DFT results

1. monoclinic cesium cobalt oxide Cs2Co2O5 (C2/m, monoclinic): r2SCAN+U energy above competing phases 67 meV/atom
2. orthorhombic IrTeI (Pnma, orthorhombic): r2SCAN+rVV10 energy above competing phases 49 meV/atom
3. YIr2P2 (C2): r2SCAN meta-GGA energy above competing phases 38 meV/atom, states at Fermi level 0.32 per eV per atom
4. monoclinic PbBiO2F (P21/m, monoclinic): r2SCAN meta-GGA energy above competing phases 7 meV/atom
5. Na2MgC4 (P42/nmc): r2SCAN meta-GGA energy above competing phases 158 meV/atom
6. hexagonal cesium lead fluoride Cs2PbF6 (P63mc, hexagonal): r2SCAN meta-GGA energy above competing phases 13 meV/atom
7. rhombohedral sodium osmium oxide NaOsO3 (R-3, rhombohedral): r2SCAN meta-GGA energy above competing phases 26 meV/atom
8. triclinic silver bismuth sulfide Ag3BiS3 (P-1, triclinic): r2SCAN+D4 energy above competing phases 4 meV/atom
9. orthorhombic potassium barium niobium oxide KBa2Nb3O10 (Amm2, orthorhombic): r2SCAN meta-GGA energy above competing phases 38 meV/atom
10. monoclinic sodium cadmium oxide Na2CdO2 (C2, monoclinic): r2SCAN meta-GGA energy above competing phases 36 meV/atom
11. triclinic BeHPO4·5H2O (P1, triclinic): r2SCAN+rVV10 energy above competing phases 13 meV/atom
12. monoclinic Pd3S4Br2 (C2/m, monoclinic): optB86b-vdW energy above competing phases 25 meV/atom
13. orthorhombic potassium iron arsenide K2FeAs2 (Ibam, orthorhombic): r2SCAN meta-GGA energy above competing phases 39 meV/atom, states at Fermi level 0.46 per eV per atom
14. orthorhombic Y3AsTe2Cl2 (Cmmm, orthorhombic): r2SCAN+rVV10 energy above competing phases 45 meV/atom
15. FeNbO4 (P21212): r2SCAN+rVV10 energy above competing phases 29 meV/atom
16. Th3PaO8 (R-3m): r2SCAN meta-GGA energy above competing phases 7 meV/atom
17. monoclinic aluminum titanium tantalum oxide AlTiTaO6 (P2, monoclinic): r2SCAN meta-GGA energy above competing phases 17 meV/atom
18. tetragonal magnesium manganese zinc arsenide MgMn4ZnAs4 (I-42m, tetragonal): r2SCAN+rVV10 energy above competing phases 36 meV/atom
19. Pd2AgZn (P4/mmm): r2SCAN meta-GGA energy above competing phases -18 meV/atom
20. tetragonal KH4Cl5 (I41md, tetragonal): r2SCAN+rVV10 energy above competing phases 36 meV/atom
21. triclinic nickel cobalt aluminum selenide Ni2CoAlSe4 (P1, triclinic): r2SCAN meta-GGA energy above competing phases 66 meV/atom, states at Fermi level 0.20 per eV per atom
22. tetragonal cesium tetrachloromercurate (Cs2HgCl4) (I4/mmm, tetragonal): r2SCAN+rVV10 energy above competing phases -1 meV/atom
23. BaLu2Te4 (C2/m): r2SCAN+rVV10 energy above competing phases 54 meV/atom
24. monoclinic Nb2Br7F3 (C2, monoclinic): r2SCAN+rVV10 energy above competing phases 12 meV/atom